Simulation summary

Crystal  Space group  System  Method  Refractive index at 193 nm (for photon energies below the direct gap)  Δn at 193 nm (for hν < direct E_g)
calcite-type AlBO3  R-3c  gap: HSE06, wavelength: 193, thickness: 500  r2SCAN with independent particles and HSE06's gap, at 193 nm  1.85  0.091